Calculated properties

| formula | symmetry | case | functional | bulk modulus [GPa] |
|---|---|---|---|---|
| B82-Zr2Al | P63/mmc | - | r2SCAN meta-GGA | 108 |
| NiPtCl6 | R-3 | - | r²SCAN+rVV10 | 51 |
| SrEuAs2 | P-62m | - | r²SCAN+rVV10 | 47 |
| Y5Sc3O12 | P-1 | - | r2SCAN meta-GGA | 169 |
| Ru5IrSi4 | P4mm | NSP calculation | DFT (PBE) | 264 |
| Li8SnSi | R3m | - | r2SCAN meta-GGA | 27 |
| ZrNi4In | F-43m | - | r2SCAN meta-GGA | 180 |
| Li4Mg4Ge3 | P-3m1 | - | r2SCAN meta-GGA | 48 |